PBE+D3 run on ordered Al₀.₂₅In₀.₅Ga₀.₂₅P₀.₇₅As₀.₂₅ (#1) (remark: doubtful: it includes the strain energy of another functional's geometry) finished: energy of mixing from In3GaP3As and Al3GaP3As in the Cm structure = 7.482 meV/atom
PBE+D3 run on ordered Al₀.₆₂₅In₀.₁₂₅Ga₀.₂₅P₀.₇₅As₀.₂₅ (#1) (remark: doubtful: it includes the strain energy of another functional's geometry) finished: energy of mixing from In3GaP3As and Al3GaP3As in the Cm structure = 5.784 meV/atom